- ordered Ga1.5Al0.5O3 (Cm, No. 8): PBE (remark: doubtful) harmonic average of the effective mass of holes over crystal directions 3.201 m_e
- Li2MnO2 (Immm, No. 71): BLYP (remark: not the ground state) magnetic moment 0.60 μ_B/atom